Zn$_{2}$Y$_{2}$Ge$_{3}$ [Cmcm, orthorhombic] by r²SCAN => wavelength (dip in reflectance) 630 nm, reflectance (dip in reflectance) 50 %
Ir$_{12}$Hf$_{3}$Sc [P4/mmm, tetragonal] by r²SCAN => wavelength (dip in reflectance) 450 nm, reflectance (dip in reflectance) 41 %
Ga$_{3}$PdSc$_{3}$Ge$_{2}$ [P$\bar{6}$2m, hexagonal] by r²SCAN => wavelength (dip in reflectance) 520 nm, reflectance (dip in reflectance) 50 %
Ga$_{2}$CaSr$_{2}$ [R$\bar{3}$m, rhombohedral] by r²SCAN => wavelength (dip in reflectance) 480 nm, reflectance (dip in reflectance) 46 %
BaSrSi2 [Amm2] by r²SCAN => wavelength (dip in reflectance) 500 nm, reflectance (dip in reflectance) 35 %
MgAg$_{2}$Cl$_{5}$ [C2/m, monoclinic] by r2SCAN+rVV10 => wavelength (dip in reflectance) 420 nm, reflectance (dip in reflectance) 5 %
PdRh$_{2}$Ti [P4/mmm, tetragonal] by r²SCAN => wavelength (dip in reflectance) 430 nm, reflectance (dip in reflectance) 67 %
Pt$_{8}$MgY$_{3}$ [R3m, rhombohedral] by r²SCAN => wavelength (dip in reflectance) 670 nm, reflectance (dip in reflectance) 50 %
NiMg$_{11}$Y [C2/m, monoclinic] by r²SCAN => wavelength (dip in reflectance) 610 nm, reflectance (dip in reflectance) 70 %
Nb2Zn3Al [R-3m] by r²SCAN => wavelength (dip in reflectance) 650 nm, reflectance (dip in reflectance) 48 %
PbTaTi$_{2}$ [P4/mmm, tetragonal] by r²SCAN => wavelength (dip in reflectance) 620 nm, reflectance (dip in reflectance) 48 %
PtIr$_{2}$Mg$_{6}$ [P$\bar{3}$m1, trigonal] by r²SCAN => wavelength (dip in reflectance) 470 nm, reflectance (dip in reflectance) 47 %
MgSc [P4/nmm, tetragonal] by r²SCAN => wavelength (dip in reflectance) 450 nm, reflectance (dip in reflectance) 54 %
Ir$_{5}$Mo$_{4}$V [P4/mmm, tetragonal] by r²SCAN => wavelength (dip in reflectance) 600 nm, reflectance (dip in reflectance) 60 %
La2MgAu3Al4 [P-4m2] by r²SCAN => wavelength (dip in reflectance) 620 nm, reflectance (dip in reflectance) 48 %
Al$_{2}$CoNb [P4/mmm, tetragonal] by r²SCAN => wavelength (dip in reflectance) 460 nm, reflectance (dip in reflectance) 48 %
CaSnSb [P4/nmm] by r2SCAN+rVV10 => wavelength (dip in reflectance) 400 nm, reflectance (dip in reflectance) 37 %
Sn$_{3}$MgCa$_{4}$ [I4/mcm, tetragonal] by r²SCAN => wavelength (dip in reflectance) 440 nm, reflectance (dip in reflectance) 47 %
Sn$_{5}$Mg$_{3}$ [P4/mmm, tetragonal] by r²SCAN => wavelength (dip in reflectance) 400 nm, reflectance (dip in reflectance) 78 %
ZnPt$_{2}$Y$_{3}$ [P4/mmm, tetragonal] by r²SCAN => wavelength (dip in reflectance) 430 nm, reflectance (dip in reflectance) 33 %
Zn$_{8}$Si [I4/mmm, tetragonal] by r²SCAN => wavelength (dip in reflectance) 460 nm, reflectance (dip in reflectance) 77 %
Mg2RhAl [P4mm] by r²SCAN => wavelength (dip in reflectance) 620 nm, reflectance (dip in reflectance) 54 %
CaRuIrC2 [I-4m2] by r²SCAN => wavelength (dip in reflectance) 420 nm, reflectance (dip in reflectance) 31 %
GaZn$_{3}$Ir$_{4}$ [I4/mmm, tetragonal] by r²SCAN => wavelength (dip in reflectance) 630 nm, reflectance (dip in reflectance) 35 %
Mn$_{2}$NbZr [P4/mmm, tetragonal] by r²SCAN => wavelength (dip in reflectance) 400 nm, reflectance (dip in reflectance) 44 %
La4PNSe2 [P2/m] by r2SCAN+rVV10 => wavelength (dip in reflectance) 670 nm, reflectance (dip in reflectance) 9 %
SrAg5Sn2 [Immm] by r²SCAN => wavelength (dip in reflectance) 400 nm, reflectance (dip in reflectance) 43 %
Tm$_{2}$Te$_{5}$ [Cmcm, orthorhombic] by r2SCAN+rVV10 => wavelength (dip in reflectance) 500 nm, reflectance (dip in reflectance) 23 %
GaVTiN [P$\bar{3}$m1, trigonal] by r²SCAN => wavelength (dip in reflectance) 470 nm, reflectance (dip in reflectance) 48 %
Ag$_{3}$S$_{2}$Br$_{2}$ [C2/m, monoclinic] by r²SCAN => wavelength (dip in reflectance) 580 nm, reflectance (dip in reflectance) 10 %
CaNiPtGe2 [I-4m2] by r²SCAN => wavelength (dip in reflectance) 510 nm, reflectance (dip in reflectance) 38 %
AlNi$_{4}$La$_{2}$P$_{3}$ [P$\bar{4}$m2, tetragonal] by r²SCAN => wavelength (dip in reflectance) 650 nm, reflectance (dip in reflectance) 41 %